Calculated properties

Task: estimate the HSE06 hybrid DFT result for the C_N–V_Al center in aluminum nitride (AlN) (in its lowest form at each charge) (remark: not checked against measurements).
Answer: variation in defect formation energy with Fermi level at the top of the valence band, charge state -2, isotropic volume change of -1.5% 117 meV, variation in defect formation energy with Fermi level at the top of the valence band, charge state -2, isotropic volume change of +1.5% -135 meV, formation enthalpy change of the defect in charge state -2 with -2% equibiaxial strain in the (001) plane, Fermi energy at the valence-band edge 900 meV, formation enthalpy change of the defect in charge state -2 with +2% equibiaxial strain in the (001) plane, Fermi energy at the valence-band edge -1004 meV, formation energy at -1% strain under [100] uniaxial stress relative to the unstrained crystal, charge state -2, energetically most favourable orientation, Fermi level at the valence band maximum 173 meV and formation energy at +1% strain under [100] uniaxial stress relative to the unstrained crystal, charge state -2, energetically most favourable orientation, Fermi level at the valence band maximum -181 meV

Q: What does DFT (PBEsol) give for an In_Ti center in rock-salt titanium carbide (space group Fm-3m, cubic) (remark: not checked against measurements)?
A: The change in defect formation energy at -1.5% volumetric strain under hydrostatic deformation is 185 meV, the change in defect formation energy at +1.5% volumetric strain under hydrostatic deformation is -180 meV, the E_f(ε) − E_f(0) for biaxial strain ε = -2% in the (001) plane is 376 meV, the E_f(ε) − E_f(0) for biaxial strain ε = +2% in the (001) plane is -377 meV, the change in defect formation energy at -1% strain under uniaxial stress along [100] is 76 meV and the change in defect formation energy at +1% strain under uniaxial stress along [100] is -78 meV.

Task: estimate the DFT (PBEsol) result for a Cd_Al center in B2 ruthenium aluminide (space group Pm-3m, cubic) (remark: not checked against measurements).
Answer: change in defect formation energy at -1.5% volumetric strain under hydrostatic deformation 123 meV, change in defect formation energy at +1.5% volumetric strain under hydrostatic deformation -118 meV, E_f(ε) − E_f(0) for biaxial strain ε = -2% in the (001) plane 163 meV, E_f(ε) − E_f(0) for biaxial strain ε = +2% in the (001) plane -173 meV, change in defect formation energy at -1% strain under uniaxial stress along [100] 28 meV and change in defect formation energy at +1% strain under uniaxial stress along [100] -29 meV

Q: What does DFT (PBEsol) give for a Mg_Ag center in silver (Ag) (remark: this method missed its lab check)?
A: The change in defect formation energy at -1.5% volumetric strain under hydrostatic deformation is 13 meV, the change in defect formation energy at +1.5% volumetric strain under hydrostatic deformation is -14 meV, the E_f(ε) − E_f(0) for biaxial strain ε = -2% in the (111) plane is 9 meV, the E_f(ε) − E_f(0) for biaxial strain ε = +2% in the (111) plane is -27 meV, the change in defect formation energy at -1% strain under uniaxial stress along [100] is 1 meV and the change in defect formation energy at +1% strain under uniaxial stress along [100] is -2 meV.

Q: What does HSE06 hybrid DFT give for F on O's site in MgO (space group Fm-3m) (in its lowest form at each charge) (remark: not checked against measurements)?
A: The variation in defect formation energy with Fermi level at the top of the valence band, charge state +1, isotropic volume change of -1.5% is 32 meV, the variation in defect formation energy with Fermi level at the top of the valence band, charge state +1, isotropic volume change of +1.5% is -32 meV, the formation enthalpy change of the defect in charge state +1 with -2% equibiaxial strain in the (001) plane, Fermi energy at the valence-band edge is 104 meV, the formation enthalpy change of the defect in charge state +1 with +2% equibiaxial strain in the (001) plane, Fermi energy at the valence-band edge is -34 meV, the ΔE_f (q = +1, E_F = E_VBM) at -1% strain under uniaxial stress along [110] is 46 meV and the ΔE_f (q = +1, E_F = E_VBM) at +1% strain under uniaxial stress along [110] is 31 meV.

Task: estimate the HSE06 hybrid DFT result for the Si_Hf–Hᵢ center in ferroelectric orthorhombic hafnium oxide (in its lowest form at each charge) (remark: not checked against measurements).
Answer: variation in defect formation energy with Fermi level at the top of the valence band, charge state +1, isotropic volume change of -1.5% -34 meV, variation in defect formation energy with Fermi level at the top of the valence band, charge state +1, isotropic volume change of +1.5% 4 meV, formation enthalpy change of the defect in charge state +1 with -2% equibiaxial strain in the (001) plane, Fermi energy at the valence-band edge -85 meV, formation enthalpy change of the defect in charge state +1 with +2% equibiaxial strain in the (001) plane, Fermi energy at the valence-band edge -117 meV, ΔE_f (q = +1, E_F = E_VBM) at -1% strain under uniaxial stress along [100] 111 meV and ΔE_f (q = +1, E_F = E_VBM) at +1% strain under uniaxial stress along [100] -137 meV

Task: estimate the HSE06 hybrid DFT result for the O_P–V_Ga center in gallium phosphide (GaP) (in its lowest form at each charge) (remark: not checked against measurements).
Answer: variation in defect formation energy with Fermi level at the top of the valence band, charge state -2, isotropic volume change of -1.5% -214 meV, variation in defect formation energy with Fermi level at the top of the valence band, charge state -2, isotropic volume change of +1.5% 189 meV, ΔE_f at -2% biaxial strain in the (001) plane, lowest-energy defect orientation, q = -2, E_F = E_VBM -531 meV, ΔE_f at +2% biaxial strain in the (001) plane, lowest-energy defect orientation, q = -2, E_F = E_VBM -24 meV, formation energy at -1% strain under [110] uniaxial stress relative to the unstrained crystal, charge state -2, energetically most favourable orientation, Fermi level at the valence band maximum -229 meV and formation energy at +1% strain under [110] uniaxial stress relative to the unstrained crystal, charge state -2, energetically most favourable orientation, Fermi level at the valence band maximum -27 meV

Q: What does HSE06 hybrid DFT give for the Si_Ga–V_In center in CuAu-I ordered GaInAs₂ (space group P-4m2, tetragonal) (an ordered alloy, in its lowest form at each charge) (remark: not checked against measurements)?
A: The change in defect formation energy at -1.5% volumetric strain under hydrostatic deformation, charge state 0 is -176 meV, the change in defect formation energy at +1.5% volumetric strain under hydrostatic deformation, charge state 0 is 151 meV, the E_form(ε_biax = -2%) − E_form(ε_biax = 0), (001) plane, q = 0 is -509 meV, the change in defect formation energy at -1% strain under uniaxial stress along [100] of the tetragonal cell for charge state 0, most favorable orientation is -125 meV and the change in defect formation energy at +1% strain under uniaxial stress along [100] of the tetragonal cell for charge state 0, most favorable orientation is 79 meV.

Q: What does HSE06 hybrid DFT give for a Li_Zn center in zinc oxide (ZnO) (in its lowest form at each charge) (remark: unreliable, as a carrier is only weakly bound; not checked against measurements)?
A: The change in defect formation energy at -1.5% volumetric strain under hydrostatic deformation, charge state 0 is -56 meV, the change in defect formation energy at +1.5% volumetric strain under hydrostatic deformation, charge state 0 is 47 meV, the E_form(ε_biax = -2%) − E_form(ε_biax = 0), (001) plane, q = 0 is -108 meV, the E_form(ε_biax = +2%) − E_form(ε_biax = 0), (001) plane, q = 0 is 76 meV, the strain-induced shift in formation energy for the lowest-energy defect orientation, uniaxial stress along [100], -1% strain, q = 0 is -31 meV and the strain-induced shift in formation energy for the lowest-energy defect orientation, uniaxial stress along [100], +1% strain, q = 0 is -4 meV.

Q: What does HSE06 hybrid DFT give for interstitial Os in diamond cubic Si (space group Fd-3m) (in its lowest form at each charge)?
A: The variation in defect formation energy with Fermi level at the top of the valence band, charge state +2, isotropic volume change of -1.5% is 24 meV and the variation in defect formation energy with Fermi level at the top of the valence band, charge state +2, isotropic volume change of +1.5% is -20 meV.

Q: What does HSE06 hybrid DFT give for an Y_Ga center in monoclinic IGZO (InGaZnO₄) (space group P2/m, monoclinic) (with its cations ordered, in its lowest form at each charge) (remark: not checked against measurements)?
A: The change in defect formation energy at -1.5% volumetric strain under hydrostatic deformation, charge state 0 is 222 meV, the change in defect formation energy at +1.5% volumetric strain under hydrostatic deformation, charge state 0 is -216 meV, the E_form(ε_biax = -2%) − E_form(ε_biax = 0), (001) plane, q = 0 is 158 meV, the E_form(ε_biax = +2%) − E_form(ε_biax = 0), (001) plane, q = 0 is -95 meV, the formation energy relative to the unstrained crystal at -1% strain under [100] uniaxial stress, defect charge 0 is 3 meV and the formation energy relative to the unstrained crystal at +1% strain under [100] uniaxial stress, defect charge 0 is -2 meV.

Q: What does HSE06 hybrid DFT give for a V_F center in cubic calcium fluoride (CaF₂) (space group Fm-3m, cubic) (in its lowest form at each charge) (remark: not checked against measurements)?
A: The variation in defect formation energy with Fermi level at the top of the valence band, charge state -1, isotropic volume change of -1.5% is 74 meV, the variation in defect formation energy with Fermi level at the top of the valence band, charge state -1, isotropic volume change of +1.5% is -76 meV, the formation enthalpy change of the defect in charge state -1 with -2% equibiaxial strain in the (001) plane, Fermi energy at the valence-band edge is 71 meV, the formation enthalpy change of the defect in charge state -1 with +2% equibiaxial strain in the (001) plane, Fermi energy at the valence-band edge is -273 meV, the ΔE_f (q = -1, E_F = E_VBM) at -1% strain under uniaxial stress along [110] is 13 meV and the ΔE_f (q = -1, E_F = E_VBM) at +1% strain under uniaxial stress along [110] is -34 meV.